According to HSE06@PBE, a sheet of SnZr2S6 has an ionisation energy of 7.2 eV. According to r2SCAN, a two-dimensional (2D) nanosheet of WSSe (-1.6% biaxial strain in its plane) (remark: doubtful) has an ionisation energy of 6.0 eV. At the PBEsol level, a sheet of HfTiS2Se2 (+0.8% biaxial strain in its plane) shows an ionisation energy of 5.7 eV. According to LDA, a sheet of SnSSe (on the lattice of PtSSe) (remark: doubtful) has an ionisation energy of 6.1 eV. According to WC, a two-dimensional (2D) nanosheet of molybdenum disulfide (MoS₂) has an ionisation energy of 6.0 eV. At the HSE06 level, a two-dimensional (2D) nanosheet of SnHfS₂Se₂ (+1.5% uniaxial strain in its plane, at right angles to a shortest lattice vector) (remark: doubtful) shows an ionisation energy of 6.3 eV. According to rVV10, a two-dimensional (2D) nanosheet of germanium monosulfide (GeS) (remark: doubtful: it relaxed to a cell whose proportions differ from the given one's by over 8%) has an ionisation energy of 5.2 eV. According to TPSS, a two-dimensional (2D) nanosheet of BiSbTe₃ (-1.5% uniaxial strain in its plane, at right angles to a shortest lattice vector) has an ionisation energy of 5.1 eV.